DFT results

- trigonal ordered PbSe0.5Te0.5 (P3m1): PBE calculated density 6.276 g/cc, mean NN distance 3.027 Å, a-axis lattice constant 5.374 Å, lattice parameter c 6.568 Å, average Pb-site bond length (4 nearest neighbors) 3.098 Å
- cubic Na6SbAsO8 (P23): r²SCAN calculated density 3.348 g/cc, mean NN distance 1.990 Å, a-axis lattice constant 6.122 Å, average Na-site bond length (4 nearest neighbors) 2.327 Å
- cubic AlHgCaLi (F-43m): PBEsol calculated density 5.837 g/cc, mean NN distance 2.938 Å, a-axis lattice constant 6.786 Å, average Hg-site bond length (8 nearest neighbors) 2.938 Å
- TaTiC (P3m1): PBEsol calculated density 10.16 g/cc, mean NN distance 2.135 Å, a-axis lattice constant 3.052 Å, lattice parameter c 4.881 Å, average Ti-site bond length (3 nearest neighbors) 2.120 Å
- trigonal ordered AlSe0.5S0.5 (P3m1), P3m1 order with 33% unlike pairs: r2SCAN+D3(BJ) calculated density 2.952 g/cc, mean NN distance 2.372 Å
- tetragonal Ni6PtMn (P4/mmm): PBEsol calculated density 11.12 g/cc, mean NN distance 2.486 Å, a-axis lattice constant 3.554 Å, lattice parameter c 7.118 Å, average Pt-site bond length (12 nearest neighbors) 2.540 Å
- tetragonal PtMo (P4/mmm): PBEsol calculated density 16.22 g/cc, mean NN distance 2.697 Å, a-axis lattice constant 2.697 Å, lattice parameter c 4.096 Å, average Pt-site bond length (12 nearest neighbors) 2.765 Å; vs lab value: PtMo (phase not stated): density = 15.7 g/cm³ (approximate)
- monoclinic ordered Cd0.75Hg0.25Se (Pm): PBE calculated density 5.887 g/cc, mean NN distance 2.688 Å, a-axis lattice constant 7.186 Å, length of lattice vector b 4.405 Å, lattice parameter c 7.607 Å, ∠(a, c) of the conventional cell 90.00 degrees
- trigonal ordered ZrS1.5Se0.5 (P3m1): PBE+D3(BJ) calculated density 4.447 g/cc, mean NN distance 2.595 Å, a-axis lattice constant 3.572 Å, average Zr-site bond length (6 nearest neighbors) 2.608 Å
- Zn2SiO4 (I4/mmm): PBE calculated density 5.532 g/cc, mean NN distance 1.822 Å, a-axis lattice constant 3.524 Å, lattice parameter c 10.77 Å, average Zn-site bond length (9 nearest neighbors) 2.398 Å; vs lab value: Zn2SiO4 (willemite, R-3): density = 4 g/cm³ (specific gravity)
- tetragonal NbHfSr2O6 (P4/mmm): PBE calculated density 6.516 g/cc, mean NN distance 2.210 Å, a-axis lattice constant 5.805 Å, lattice parameter c 4.103 Å, average Hf-site bond length (6 nearest neighbors) 2.068 Å
- tetragonal ordered Ge0.5Sn0.5O (P4/nmm): rev-vdW-DF2 calculated density 5.740 g/cc, mean NN distance 2.143 Å, a-axis lattice constant 3.729 Å, lattice parameter c 9.290 Å, average Ge-site bond length (4 nearest neighbors) 2.118 Å
- cubic Co3O4 (Fd-3m), +0.75% uniaxial strain along [001]: PBE (remark: doubtful) calculated density 6.165 g/cc, mean NN distance 1.893 Å, min. Co–1NN distance 1.877 Å, first-shell Co bond distance (max.) 1.935 Å, average transverse strain -0.347 %; vs lab value: unstrained Co3O4 (Fd-3m): density = 6.07 g/cm³ (288 to 298 K)
- rhombohedral Pt2Ni3Fe5 (R-3m): PBE calculated density 10.99 g/cc, mean NN distance 2.458 Å, a-axis lattice constant 4.165 Å, lattice parameter c 25.52 Å, average first-shell bond length around the Ni site 2.647 Å
- GeSi2O6 (C2): PBEsol calculated density 3.170 g/cc, mean NN distance 1.639 Å, a-axis lattice constant 8.665 Å, length of lattice vector b 4.932 Å, lattice parameter c 5.511 Å, ∠(a, c) of the conventional cell 90.65 degrees
- monoclinic NiMgO2 (C2/m): r²SCAN (remark: not the ground state) calculated density 5.226 g/cc, mean NN distance 2.085 Å, a-axis lattice constant 5.142 Å, length of lattice vector b 2.970 Å, lattice parameter c 5.083 Å, ∠(a, c) of the conventional cell 109.7 degrees